Calculated properties

P-6m2 NbN(10-10) on I41/amd HfSiO4(110) by r²SCAN+rVV10 -> shortest nearest-neighbour distance across the interface 1.81 Å, interface dipole Δ -0.616 eV
P4₂/mnm IrO₂(100) contact to Pm3̄m BaZrO₃(100), coincidence cell 2 by r²SCAN+rVV10 with HSE06 band edges (remark: this method failed a lab check: a barrier's change between two metals on one substrate) -> electron injection barrier 2.89 eV, hole injection barrier 1.79 eV
Pnnm Pd2B(110) on P21/c HfO2(11-1) by r²SCAN+rVV10 -> shortest nearest-neighbour distance across the interface 2.19 Å, interface dipole Δ 0.242 eV
Cmce Ga(111) on a F4̄3m InAs(110) substrate by r²SCAN+rVV10 -> shortest nearest-neighbour distance across the interface 2.43 Å, interface dipole Δ -0.359 eV